DFT results

r2SCANh run on ordered Mg₀.₂₅Hg₀.₇₅Se (Pm), same cell size and shape as MgHg₃S₄ finished: calculated smallest direct gap = 1.035 eV
hybrid DFT (HSE06) run on ZrPdSn (F-43m) finished: calculated smallest direct gap = 1.485 eV
WC run on ordered Cs₀.₅Na₀.₅F (R3̄m) finished: calculated smallest direct gap = 5.703 eV
DFT (PBE) run on antimony(III) fluoride (Fm3̄m) finished: calculated smallest direct gap = 3.441 eV